At the LDA level, a neutral Ge vacancy (site 1 of 2) in 4H-GeC [P63mc] (under -2% of biaxial strain in the (0001) plane, 32-atom cell) (remark: doubtful) shows a net magnetic moment of the simulation cell (spin only) of 0.435 μ_B and a largest atomic spin magnetic moment of 0.159 μ_B.
At the LDA level, ZnAsS (010) [#62] (film 5.5 angstroms in thickness) (remark: doubtful: it includes the strain energy of another functional's geometry) shows an E$_{surf}$ of 0.66 J/m².
According to PET-OMat-S (machine-learned potential), a Te-on-S substitution (next to 1 Cd and 3 Mg) in ordered Mg$_{0.5}$Cd$_{0.5}$S [#156] (on 1 of 18 sublattice sites) has a ΔE$_{sub}$ of 1.09 eV.
At the PBE+D3(BJ) level, a freestanding sheet of TaWSe$_{4}$ [#12] (2-layer slab) shows a density of states N(E) averaged over approximately E$_{F}$ ± 0.2 eV of 0.540 states/eV per atom.
According to PBEsol, the (010) surface of AlGa5P6 [Cm] (17.5 Å film) has an electron affinity χ of 4.20 eV.
According to r2SCAN, the (001) surface of BiPO4 [Cmcm] (7.2 Å film) has a VBM depth below vacuum of 7.44 eV.
In the lab, AgCl (Fm-3m) shows a formation enthalpy of -127.07 kJ/mol, or -0.65849 eV/atom (cerargyrite, 298 K). According to SevenNet-l3i5 (machine-learned potential), rock-salt AgCl [Fm-3m] has a formation energy of -0.46 eV atom⁻¹.
According to LDA, ordered Ga$_{0.5}$Al$_{0.5}$As (100) [#31] (film 8.1 angstroms in thickness) (remark: doubtful: it includes the strain energy of another functional's geometry) has an E$_{surf}$ of 0.76 J/m².